cesium metazirconate (Cs$_{2}$ZrO$_{3}$) (Cmcm, orthorhombic), neutral zirconium monovacancy ($\mathrm{V_{Zr}}$), 36-atom simulation cell, with respect to the elemental phases / PBEsol / formation energy E$_{f}$: 15.80 eV
ScNi$_{2}$P$_{2}$ (P$\bar{3}$m1, trigonal), neutral nickel-on-phosphorus antisite defect ($\mathrm{Ni_{P}}$), 30-atom simulation cell, with respect to the elemental phases / PET-OMat-S (machine-learned potential) / formation energy E$_{f}$: 2.99 eV
InGa$_{3}$Sb$_{4}$ (Pm, monoclinic), neutral antimony monovacancy ($\mathrm{V_{Sb}}$) (site 2 of 4), 32-atom simulation cell, with respect to the elemental phases / PBEsol (remark: doubtful) / formation energy E$_{f}$: 2.17 eV
Sr2Cu4GaSn3 (P-4m2), neutral Cu vacancy (site 1 of 3), 30-atom cell, from the pure elements / PET-MAD-S 1.6 (machine-learned potential) / formation energy E$_{f}$: 0.45 eV
CaAu10Ag2 (P-1), neutral Ag vacancy, 26-atom cell, from the pure elements / PBEsol / formation energy E$_{f}$: 0.76 eV
SnZrNb$_{2}$S$_{8}$ (P3m1, trigonal), neutral niobium monovacancy ($\mathrm{V_{Nb}}$) (site 1 of 2), 48-atom simulation cell, with respect to the elemental phases / r²SCAN+D3(BJ)-ATM / formation energy E$_{f}$: 4.66 eV
Si$_{6}$Ge$_{5}$Sn (Pm, monoclinic), neutral lithium interstitial ($\mathrm{Li_{i}}$), 24-atom simulation cell, with respect to the elemental phases / LDA (remark: doubtful: it includes the strain energy of another functional's geometry) / formation energy E$_{f}$: -0.09 eV
monoclinic CaO8P2Ti (#12), neutral P vacancy defect (v_P), 36-atom supercell, referenced to the pure elements / r2SCAN / formation energy E$_{f}$: 11.29 eV
TaNb$_{2}$WSe$_{8}$ (Pmm2, orthorhombic), neutral tungsten-on-tantalum antisite defect ($\mathrm{W_{Ta}}$), 48-atom simulation cell, with respect to the elemental phases / rVV10 / formation energy E$_{f}$: 0.70 eV
Ge$_{2}$Si (I4$_{1}$/amd, tetragonal), neutral germanium monovacancy ($\mathrm{V_{Ge}}$), 30-atom supercell, Ge-rich conditions / r2SCAN / formation energy E$_{f}$: 3.60 eV
MgScAu4Zn2 (R-3m), neutral Mg-on-Zn antisite, 32-atom cell, from the pure elements / r2SCAN / formation energy E$_{f}$: -0.63 eV
Zn8S5Te3 (Cm), neutral Te-on-S antisite (site 2 of 5), 32-atom cell, from the pure elements / MS-B86bl (remark: doubtful: it includes the strain energy of another functional's geometry) / formation energy E$_{f}$: 0.80 eV
TlInSb$_{4}$ (P6/mmm, hexagonal), neutral indium-on-thallium antisite defect ($\mathrm{In_{Tl}}$), 36-atom simulation cell, with respect to the elemental phases / r2SCAN / formation energy E$_{f}$: 0.26 eV
Fr$_{2}$GeP$_{2}$ (Ibam, orthorhombic), neutral phosphorus monovacancy ($\mathrm{V_{P}}$), 30-atom simulation cell, with respect to the elemental phases / PBEsol / formation energy E$_{f}$: 1.56 eV
SnGe$_{3}$ (R3m, rhombohedral), neutral germanium monovacancy ($\mathrm{V_{Ge}}$) (site 4 of 6), 32-atom supercell, Ge-rich conditions / PBEsol / formation energy E$_{f}$: 2.19 eV
La$_{2}$AsSe (Pmmn, orthorhombic), neutral arsenic monovacancy ($\mathrm{V_{As}}$), 32-atom simulation cell, with respect to the elemental phases / PBEsol / formation energy E$_{f}$: 3.86 eV